DFT results

ordered Ga0.5Al0.5Sb0.75As0.25 (R3m, No. 160) by PBE → lattice constant a 4.328 Å, lattice constant c 42.23 Å, density 4.608 g/cm³, mean distance to the nearest neighbour 2.613 Å
4H-zinc sulphide, initialized in the P63mc phase by PBE → lattice constant a 3.848 Å, lattice constant c 12.60 Å, density 4.006 g/cm³, mean distance to the nearest neighbour 2.358 Å, shortest distance from Zn to another atom 2.357 Å; vs experiment: a = 3.82, c = 12.48 Å (4H); ZnS (wurtzite, P63mc): density = 4.087 g/cm³ (298 K, artificial, 0.15% Fe total impurity)
GaSbP2 (P-4m2, No. 115), at a pressure of 1.5 GPa by r²SCAN → lattice constant a 3.870 Å, lattice constant c 6.423 Å, density 4.375 g/cm³, mean distance to the nearest neighbour 2.439 Å, mean distance from the Sb site to its 4 nearest neighbours 2.691 Å
Sc2GeHfO7 (Cm, No. 8), (001) in-plane biaxial strain of +2% by r²SCAN → lattice constant a 6.734 Å, lattice constant b 8.965 Å, lattice constant c 5.154 Å, density 4.955 g/cm³, mean distance to the nearest neighbour 1.884 Å, shortest distance from Ge to its first shell of neighbours 1.733 Å
Y4Fe3B6 (R-3m, No. 166) by PBE → lattice constant a 5.330 Å, lattice constant c 21.86 Å
Sr2RuSnO6 (C2/m, No. 12), uniaxially strained by +0.5% along [100] by PBEsol → lattice constant a 9.771 Å, lattice constant b 5.599 Å, lattice constant c 5.710 Å, density 6.419 g/cm³, mean distance to the nearest neighbour 2.095 Å, shortest distance from Sn to its first shell of neighbours 2.062 Å
W2MoO9 (Cmmm, No. 65), (001) in-plane biaxial strain of -1% by PBE → lattice constant a 7.385 Å, lattice constant b 12.76 Å, lattice constant c 3.834 Å, density 5.585 g/cm³, mean distance to the nearest neighbour 1.905 Å, shortest distance from Mo to its first shell of neighbours 1.896 Å
Ba3Re2MnO9 (P63/mmc, No. 194) by PBE+U → lattice constant a 5.927 Å, lattice constant c 14.13 Å